crystal; case; functional; remark; result
bare NiAl(110) surface; "Cl atom (bonded to In, and to Al of the surface; one of 2 alike) of intact adsorbed InCl3, adsorbed at a surface density of 1.08 × 10¹⁴ per cm²"; PBEsol ΔSCF on r2SCAN+rVV10 geometries; not checked against measurements; core-level Cl 2p3/2 binding-energy shift (relative to Cl bonded to In in gaseous InCl3, after adding the adsorbate-free surface's work function) -2.81 eV
OH- and H-passivated Si(100)-2×1 (one of each per dimer, OH lining one side of the row and H the other); "Cl atom (bonded to Mo; one of 2 alike) of intact adsorbed MoO2Cl2, adsorbed at a surface density of 0.85 × 10¹⁴ per cm²"; r2SCAN ΔSCF on r2SCAN+rVV10 geometries; "not checked against measurements; at best metastable, as a reacted form is lower; less sure, as electrons probably drifted into a level that the hole pulls down"; "core-level Cl 2p3/2 binding-energy shift (relative to Cl bonded to Mo in gaseous MoO2Cl2) -2.83 eV; final-state (screening) part of the Cl 2p3/2 shift (relative to Cl bonded to Mo in gaseous MoO2Cl2) -1.65 eV"
amorphous SiO2 with 4.1 OH per nm²; "Cl atom (bonded to Al; accepting an H bond from O; one of 3 alike) of intact adsorbed AlCl3, coverage 0.69 per nm²"; r2SCAN ΔSCF on r2SCAN+rVV10 geometries; "not checked against measurements; one small patch, and a learned potential made the glass; the surface is metastable, as it has a lower form"; "core-level Cl 2p3/2 binding-energy shift (relative to Cl bonded to Al in gaseous AlCl3) -1.32 eV; initial-state part of the Cl 2p3/2 shift (relative to Cl bonded to Al in gaseous AlCl3) -0.71 eV; final-state (screening) part of the Cl 2p3/2 shift (relative to Cl bonded to Al in gaseous AlCl3) -0.61 eV"
bare Pnma-NiSi(010) (shortest cell edge along b); Cl atom (bonded to Si of the surface) of reacted BCl3 (split into BCl2 (on Ni and Si) and Cl (on Si)), adsorbed at a surface density of 0.89 × 10¹⁴ per cm²; RPBE ΔSCF on r2SCAN+rVV10 geometries; "not checked against measurements; the thin slab distorts; the surface is metastable, as it has a lower form; other products may be lower"; core-level Cl 2p3/2 binding-energy shift (relative to Cl bonded to B in gaseous BCl3, after adding the adsorbate-free surface's work function) -3.77 eV
bare RuAl(110) surface; "Cl atom (in Cl2Si; bonded to Si; one of 2 alike) of reacted Si2Cl6 (split into Cl3Si2 (on Ru) and 3 × Cl (on Al and Ru)), adsorbed at a surface density of 1.00 × 10¹⁴ per cm²"; r2SCAN ΔSCF on r2SCAN+rVV10 geometries; "not checked against measurements; other products may be lower"; "core-level Cl 2p3/2 binding-energy shift (relative to Cl bonded to Si in gaseous Si2Cl6, after adding the adsorbate-free surface's work function) -2.98 eV; initial-state part of the Cl 2p3/2 shift (relative to Cl bonded to Si in gaseous Si2Cl6, after adding the adsorbate-free surface's work function) -0.83 eV; final-state (screening) part of the Cl 2p3/2 shift (relative to Cl bonded to Si in gaseous Si2Cl6, after adding the adsorbate-free surface's work function) -2.15 eV"
β-Si3N4(0001) slab terminated by 6.0 NH2 and 6.0 NH per square nanometer of surface; "Cl atom (in Cl3Si; bonded to Si; one of 3 alike) of the adsorbed product of the step N-H* + SiCl4 → N-SiCl3* + HCl, adsorbed at a surface density of 0.67 × 10¹⁴ per cm²"; r2SCAN ΔSCF on r2SCAN+rVV10 geometries; "not checked against measurements; the product may have lower forms"; "core-level Cl 2p3/2 binding-energy shift (relative to Cl bonded to Si in gaseous SiCl4) -2.15 eV; initial-state part of the Cl 2p3/2 shift (relative to Cl bonded to Si in gaseous SiCl4) -1.18 eV; final-state (screening) part of the Cl 2p3/2 shift (relative to Cl bonded to Si in gaseous SiCl4) -0.97 eV"
Ir(111), with a quarter layer of O in fcc hollows (2×2); Cl atom (bonded to Si, and to Ir of the surface) of intact adsorbed Si2Cl6, coverage 0.98 per nm²; r2SCAN ΔSCF on r2SCAN+rVV10 geometries; "not checked against measurements; at best metastable, as a reacted form is lower"; "core-level Cl 2p3/2 binding-energy shift (relative to Cl bonded to Si in gaseous Si2Cl6, after adding the adsorbate-free surface's work function) -1.15 eV; initial-state part of the Cl 2p3/2 shift (relative to Cl bonded to Si in gaseous Si2Cl6, after adding the adsorbate-free surface's work function) 1.07 eV; final-state (screening) part of the Cl 2p3/2 shift (relative to Cl bonded to Si in gaseous Si2Cl6, after adding the adsorbate-free surface's work function) -2.22 eV"
bare Mo(110) slab; "Cl atom (bonded to 3 Mo of the surface; one of 3 alike) of reacted Si(nPr)Cl3 (split into C3H7Si (on Mo) and 3 × Cl (on Mo)), adsorbed at a surface density of 0.89 × 10¹⁴ per cm²"; RPBE ΔSCF on r2SCAN+rVV10 geometries; "not checked against measurements; other products may be lower"; core-level Cl 2p3/2 binding-energy shift (relative to Cl bonded to Si in gaseous Si(nPr)Cl3, after adding the adsorbate-free surface's work function) -2.30 eV
Ru(0001)-(2×2) with 0.25 ML of O in hcp sites; Cl atom (bonded to Hf, and to 2 Ru of the surface) of intact adsorbed HfCl4, adsorbed at a surface density of 0.99 × 10¹⁴ per cm²; r2SCAN ΔSCF on r2SCAN+rVV10 geometries; not checked against measurements; "core-level Cl 2p3/2 binding-energy shift (relative to Cl bonded to Hf in gaseous HfCl4, after adding the adsorbate-free surface's work function) -2.12 eV; initial-state part of the Cl 2p3/2 shift (relative to Cl bonded to Hf in gaseous HfCl4, after adding the adsorbate-free surface's work function) 0.62 eV; final-state (screening) part of the Cl 2p3/2 shift (relative to Cl bonded to Hf in gaseous HfCl4, after adding the adsorbate-free surface's work function) -2.74 eV"
fluorinated monoclinic HfO2(001), with 7.6 bridging F per nm²; "Cl atom (bonded to Hf; one of 2 alike) of intact adsorbed HfCl4, coverage 0.95 per nm²"; r2SCAN ΔSCF on r2SCAN+rVV10 geometries; "not checked against measurements; one of several forms of this termination; the surface is metastable, as it has a lower form"; "core-level Cl 2p3/2 binding-energy shift (relative to Cl bonded to Hf in gaseous HfCl4) -1.87 eV; initial-state part of the Cl 2p3/2 shift (relative to Cl bonded to Hf in gaseous HfCl4) -0.89 eV; final-state (screening) part of the Cl 2p3/2 shift (relative to Cl bonded to Hf in gaseous HfCl4) -0.98 eV"
O/TiN(111) (1 ML in bulk-continuation N sites, 1/3 of the O present as OH); "Cl atom (bonded to Al; accepting an H bond from O) of intact adsorbed AlMe2Cl, adsorbed at a surface density of 1.08 × 10¹⁴ per cm²"; RPBE ΔSCF on r2SCAN+rVV10 geometries; "not checked against measurements; an idealized termination; the hole is probably overscreened in this small cell"; core-level Cl 2p3/2 binding-energy shift (relative to Cl bonded to Al in gaseous AlMe2Cl, after adding the adsorbate-free surface's work function) -2.84 eV
bare W(110); "Cl atom (in Cl3Mo; bonded to Mo, and to 3 W of the surface) of the adsorbed product of the step MoCl4* → MoCl3* + Cl* (earlier: MoCl5 dissociates at its bond to Cl), coverage 0.88 per nm²"; RPBE ΔSCF on r2SCAN+rVV10 geometries; "not checked against measurements; the product may have lower forms"; core-level Cl 2p3/2 binding-energy shift (relative to Cl bonded to H in gaseous HCl, after adding the adsorbate-free surface's work function) -2.82 eV
bare Cu(111) slab; "Cl atom (in Cl3MoO; bonded to Mo, and to 2 Cu of the surface) of reacted MoOCl4 (split into Cl3MoO (on Cu) and Cl (on Cu)), adsorbed at a surface density of 1.14 × 10¹⁴ per cm²"; PBEsol ΔSCF on r2SCAN+rVV10 geometries; "not checked against measurements; other products may be lower"; core-level Cl 2p3/2 binding-energy shift (relative to Cl bonded to Mo in gaseous MoOCl4, after adding the adsorbate-free surface's work function) -2.37 eV
hydroxylated α-Al2O3(0001), with 15.3 bridging OH per nm²; "Cl atom (bonded to Si; accepting 2 H bonds from O; one of 2 alike) of intact adsorbed SiH2Cl2, coverage 0.73 per nm²"; r2SCAN ΔSCF on r2SCAN+rVV10 geometries; "not checked against measurements; a bond of the surface opens"; "core-level Cl 2p3/2 binding-energy shift (relative to Cl bonded to Si in gaseous SiH2Cl2) -3.63 eV; initial-state part of the Cl 2p3/2 shift (relative to Cl bonded to Si in gaseous SiH2Cl2) -2.28 eV; final-state (screening) part of the Cl 2p3/2 shift (relative to Cl bonded to Si in gaseous SiH2Cl2) -1.35 eV"
bare Rh(111) slab; "Cl atom (bonded to 3 Rh of the surface; one of 3 alike) of reacted PCl3 (split into P (on Rh) and 3 × Cl (on Rh)), adsorbed at a surface density of 1.01 × 10¹⁴ per cm²"; r2SCAN ΔSCF on r2SCAN+rVV10 geometries; "not checked against measurements; other products may be lower"; "core-level Cl 2p3/2 binding-energy shift (relative to Cl bonded to P in gaseous PCl3, after adding the adsorbate-free surface's work function) -2.76 eV; initial-state part of the Cl 2p3/2 shift (relative to Cl bonded to P in gaseous PCl3, after adding the adsorbate-free surface's work function) 0.52 eV; final-state (screening) part of the Cl 2p3/2 shift (relative to Cl bonded to P in gaseous PCl3, after adding the adsorbate-free surface's work function) -3.28 eV"
(0001) face of SiC (4H polytype) bearing one OH per uppermost Si atom; "Cl atom (in ClMoO2; bonded to Mo) of the adsorbed product of the step O-H* + MoO2Cl2 → O-MoO2Cl* + HCl, adsorbed at a surface density of 1.02 × 10¹⁴ per cm²"; PBEsol ΔSCF on r2SCAN+rVV10 geometries; "not checked against measurements; an idealized termination; the product may have lower forms"; core-level Cl 2p3/2 binding-energy shift (relative to Cl bonded to Mo in gaseous MoO2Cl2) -3.19 eV
hydroxylated (111) surface of MgO with a bridging OH coverage of 13.1 nm⁻²; "Cl atom (bonded to Hf; accepting an H bond from O; one of 4 alike) of intact adsorbed HfCl4, adsorbed at a surface density of 1.09 × 10¹⁴ per cm²"; HSE06 ΔSCF on r2SCAN+rVV10 geometries; not checked against measurements; core-level Cl 2p3/2 binding-energy shift (relative to Cl bonded to Hf in gaseous HfCl4) -5.53 eV
bare a-InGaZnO4 surface; Cl atom (bonded to Si, and to Ga of the surface) of intact adsorbed SiHCl3, adsorbed at a surface density of 0.86 × 10¹⁴ per cm²; r2SCAN ΔSCF on r2SCAN+rVV10 geometries; "not checked against measurements; one small patch, and a learned potential made the glass; partly dissociated, with a bond stretched by over 18%; at best metastable, as a reacted form is lower"; "core-level Cl 2p3/2 binding-energy shift (relative to Cl bonded to Si in gaseous SiHCl3) -1.37 eV; initial-state part of the Cl 2p3/2 shift (relative to Cl bonded to Si in gaseous SiHCl3) 0.26 eV; final-state (screening) part of the Cl 2p3/2 shift (relative to Cl bonded to Si in gaseous SiHCl3) -1.63 eV"
Si0.5Ge0.5(100) with OH and H coadsorbed at the Si and Ge sites, respectively, of every dimer, on alternate sides of the row; "Cl atom (in Cl3Hf; bonded to Hf; accepting an H bond from O; one of 3 alike) of the adsorbed product of the step O-H* + HfCl4 → O-HfCl3* + HCl, adsorbed at a surface density of 0.82 × 10¹⁴ per cm²"; HSE06 ΔSCF on r2SCAN+rVV10 geometries; "not checked against measurements; one random arrangement of the alloy; the product may have lower forms"; core-level Cl 2p3/2 binding-energy shift (relative to Cl bonded to Hf in gaseous HfCl4) -1.65 eV
(0001)-oriented wurtzite-phase ZnO, surface-hydroxylated to 5.6 bridging OH groups/nm²; "Cl atom (in Cl3Hf; bonded to Hf, and to Zn of the surface; one of 2 alike) of the adsorbed product of the step O-H* + HfCl4 → O-HfCl3* + HCl, adsorbed at a surface density of 0.92 × 10¹⁴ per cm²"; r2SCAN ΔSCF on r2SCAN+rVV10 geometries; "not checked against measurements; the slab has an unscreened polarization field; the product may have lower forms"; "core-level Cl 2p3/2 binding-energy shift (relative to Cl bonded to Hf in gaseous HfCl4) -4.16 eV; initial-state part of the Cl 2p3/2 shift (relative to Cl bonded to Hf in gaseous HfCl4) -2.84 eV; final-state (screening) part of the Cl 2p3/2 shift (relative to Cl bonded to Hf in gaseous HfCl4) -1.32 eV"
bare Co(0001); Cl atom (bonded to 3 Co of the surface) of reacted ClF3 (split into Cl (on Co) and 3 × F (on Co)), coverage 1.19 per nm²; r2SCAN ΔSCF on r2SCAN+rVV10 geometries; "not checked against measurements; other products may be lower"; "core-level Cl 2p3/2 binding-energy shift (relative to Cl bonded to 3 F in gaseous ClF3, after adding the adsorbate-free surface's work function) -9.24 eV; initial-state part of the Cl 2p3/2 shift (relative to Cl bonded to 3 F in gaseous ClF3, after adding the adsorbate-free surface's work function) -5.38 eV; final-state (screening) part of the Cl 2p3/2 shift (relative to Cl bonded to 3 F in gaseous ClF3, after adding the adsorbate-free surface's work function) -3.86 eV"
bare bixbyite In2O3(111); Cl atom (bonded to 2 In of the surface) of the adsorbed product of the step HfCl4 → HfCl3* + Cl*, coverage 0.56 per nm²; PBEsol ΔSCF on r2SCAN+rVV10 geometries; "not checked against measurements; the product may have lower forms"; core-level Cl 2p3/2 binding-energy shift (relative to Cl bonded to Hf in gaseous HfCl4) -2.58 eV